Simulation summary

4H-SiC, Cl–B defect pair (Cl_{C}–B_{Si}), 4H polytype, charge -1, spin 1/2, on the hexagonal site of C and the quasi-cubic site of Si, about C1 symmetry, nucleus: Cl with 2 Si at 2.14 to 2.44 Å and 1 B at 2.31 Å, part of the defect, 2.44 Å from the atom with the most spin; DD-PBE0 on HSE06 geometries; ³⁵Cl quadrupole coupling constant -21.3 MHz; Voronoi spin population of the atom 0.019 electrons
monoclinic ZrO2 (space group P21/c), Cl on O's site next to Ta on Zr's site, charge +1, spin 1/2, on the O site with 3 Zr at a mean 2.09 Å, about C1 symmetry, nucleus: Cl with 1 Ta at 2.37 Å, 2 Zr at 2.45 to 2.61 Å and 3 O at 2.63 to 2.71 Å, part of the defect, 2.37 Å from the atom with the most spin; r2SCAN on HSE06 geometries; ³⁵Cl quadrupole coupling constant -13.0 MHz; Voronoi spin population of the atom 0.027 electrons